DFT results

At the r²SCAN level, an In atom (bonded to 5 O; 3.58 Å from the defect) at an O vacancy (charge 0; the missing O was bonded to 1 In and 2 Ga; nearest metals Ga at 1.5 Å, Ga at 1.7 Å, In at 2.3 Å, In at 3.5 Å and In at 3.6 Å) in indium gallium oxide (amorphous, 1 In per 1 Ga) (remark: such values missed their lab check, which had only other elements; a learned potential made the glass) shows a ¹¹⁵In nuclear quadrupole coupling constant (C_Q) of 398 MHz and an electric field gradient asymmetry parameter of 0.07. At the r²SCAN level, an In atom (bonded to 5 O and 1 H; to 5 O without the defect; 2.19 Å from the defect) at an O vacancy holding one H (charge -1; as H on metal; the missing O was bonded to 3 In and 1 Ga; nearest metals In at 2.2 Å, In at 2.6 Å, Ga at 2.7 Å, In at 2.8 Å and In at 3.3 Å) in amorphous In-Ga-Zn oxide (In:Ga:Zn = 5:1:6) (remark: such values missed their lab check, which had only other elements; a learned potential made the glass; it may ionize in a larger cell; metals trap two of the electrons, and in HSE06 such forms are almost never as stable as charge +1) shows a ¹¹⁵In nuclear quadrupole coupling constant (C_Q) of 214 MHz and an electric field gradient asymmetry parameter of 0.70. At the LAK on r2SCAN geometries level, an In atom (bonded to 5 O; 3.19 Å from the defect) at an O vacancy (charge +2; the missing O was bonded to 2 In, 1 Ga and 1 Zn; nearest metals In at 2.1 Å, Ga at 2.2 Å, In at 2.3 Å, Zn at 2.6 Å and In at 3.2 Å) in a-InGaZnO (In:Ga:Zn = 2:3:1) (remark: such values missed their lab check, which had only other elements; a learned potential made the glass) shows a ¹¹⁵In nuclear quadrupole coupling constant (C_Q) of 239 MHz. At the r2SCAN with semicore states level, an In atom (bonded to 5 O at 2.07 to 2.26 Å) in indium gallium oxide (amorphous, 1 In per 5 Ga) (non-defective cell, melt-quench realization 8) (remark: such values missed their lab check, which had only other elements; a learned potential made the glass) shows a ¹¹⁵In nuclear quadrupole coupling constant (C_Q) of 210 MHz.